Na2USn2S6 in C2/m was studied in r2SCAN+rVV10, where its nearest neighbours (U–S) equals 2.53 Å, its nearest neighbours (Sn–S) equals 2.75 Å and its nearest neighbours (Na–S) equals 2.89 Å.

NaFe3V3O12 in #1 was studied in r2SCAN+U, where its net moment equals 0.00 μB per atom.

NaHg2InS4 in #121 was studied in r2SCAN+rVV10, where its nearest neighbours (In–S) equals 2.46 Å, its nearest neighbours (Hg–S) equals 2.57 Å and its nearest neighbours (Na–S) equals 2.68 Å.

Within r2SCAN, LaY2Pd in Pnma is found to have an elastic constant (C44) of 14.0 GPa, an elastic constant (C55) of 22.6 GPa and an elastic constant (C66) of 23.5 GPa.